Y2B3C5 (space group Amm2, #38) by anisotropic Eliashberg theory in PBEsol → critical temperature within the anisotropic Migdal–Eliashberg formalism 4.5 K
SrZnSi2 (space group Cmcm, #63) by r²SCAN+rVV10 → total magnetic moment per atom 0.00 μ_B/atom
ZrSi2 (space group Cmcm) by r²SCAN+rVV10 → hyperbolic bandwidth 0.00 eV, C* value in CIELAB colour space 2, L* value 78, CIELAB red–green component -1, CIE b* 1, lowest principal plasma energy 2.65 eV
Ac3PdPt2Sn3 (space group P-62m, #189) by isotropic Eliashberg theory in PBEsol → superconducting Tc within the isotropic approximation to Eliashberg theory 0.0 K